## surface reaction CH3C_ads → CH2C_ads + H_ads on single-crystal Rh(211)
r2SCAN+rVV10//rev-vdW-DF2 results
remark: not checked against measurements; the slab's lower magnetic state isn't used
energy of reaction with all species adsorbed separately: -0.18 eV

## Ru(0001) (clean surface), reaction HfCl4 → HfCl3* + Cl* at a full inhibitor layer of methanesulfonic acid (bound by MeSO3H → CH3SO3* + ½ H2; 5.7 per nm²), surface cell area 1.57 nm²
r2SCAN+rVV10 results
remark: not checked against measurements; a product has no bond to the surface, and might desorb; includes a rearrangement of the surface; the inhibitors move aside, over an unknown barrier
E(adsorbed products) − E(separated reactants): -0.71 eV

## bare Mo(110), reaction [C5H4N]* + Hf(NMe2)4 → NMe2* + [C5H4N]Hf(NMe2)3* (Hf(NMe2)4 = tetrakis(dimethylamido)hafnium) at a full inhibitor layer of pyridine (bound by pyridine → C5H4N* + ½ H2; 4.6 per nm²), less one molecule per cell,, 1.54 nm² cell
optB88-vdW//r2SCAN+rVV10 results
remark: not checked against measurements
E(adsorbed products) − E(separated reactants): -0.20 eV

## amorphous SiO2 surface bearing 4.1 OH groups per nm², reaction O-H* + AlEt3 → O-AlEt2* + C2H6 (AlEt3 = triethylaluminium), surface cell area 1.45 nm²
r2SCAN+rVV10 results
remark: not checked against measurements; one patch of a glass that a learned potential made; the slab has a lower form
E(adsorbed products) − E(separated reactants): -2.95 eV
ΔE_rxn (separated reactants → separated products): -2.68 eV
reaction energy for desorption of the gaseous product: 0.27 eV

## decomposition of surface-bound CH4 to surface-bound CH3 and H on Ir(111) with 5.8 coadsorbed CH3C per nm², supercell area of 1.03 nm²
RPBE//rev-vdW-DF2 results
remark: not checked against measurements
energy of reaction with all species adsorbed separately: 0.66 eV

## W(110) (clean surface), reaction HfCl4 → HfCl3* + Cl* at a full inhibitor layer of ethanethiol (bound by EtSH → C2H5S* + ½ H2; 6.1 per nm²), less one molecule per cell,, surface cell area 1.48 nm²
optB88-vdW//r2SCAN+rVV10 results
remark: not checked against measurements
E(adsorbed products) − E(separated reactants): -1.17 eV

## surface reaction Rh(CH3)F5_ads → RhF5_ads + CH3_ads at the Al/Rh-terminated (110) surface of RhAl
rev-vdW-DF2 results
remark: this method puts whole depositions too far uphill
energy of reaction with all species adsorbed separately: -1.24 eV

## amorphous HfO2 with 6.7 OH per nm², reaction Hf(NMe2)4 → HfC8H24N4(H)* (in which the surface's O-H bond parts, with what it took from the surface in brackets; Hf(NMe2)4 = tetrakis(dimethylamido)hafnium) at a full inhibitor layer of ethanethiol (bound by EtSH + OH* → C2H5S* + H2O; 3.3 per nm²), 1.19 nm² cell
optB88-vdW//r2SCAN+rVV10 results
remark: not checked against measurements; one patch of a glass that a learned potential made
E(adsorbed products) − E(separated reactants): -1.63 eV

## reaction TiBr4* + Si* → TiBr3* + SiBr* on Si-terminated C54-TiSi2(111)
optB88-vdW//rev-vdW-DF2 results
remark: this method puts whole depositions too far uphill; the surface itself rearranges
energy of reaction with all species adsorbed separately: -0.03 eV

## reaction Co(iPr-dad)* → Co* + iPr-dad* on Si-terminated CoSi2(111), iPr-dad: 1,4-diisopropyl-1,4-diazabutadiene
RPBE//rev-vdW-DF2 results
remark: this method puts whole depositions too far uphill
energy of reaction with all species adsorbed separately: 0.28 eV

## reaction MoI* → Mo* + I* on Mo/N-terminated β-Mo2N(001)
optB88-vdW//rev-vdW-DF2 results
remark: this method puts whole depositions too far uphill
energy of reaction with all species adsorbed separately: -0.10 eV